We ran DFT-r2SCAN on γ-TiH [P42/mmc] and found that its magnetic moment is 0.0 μB/atom.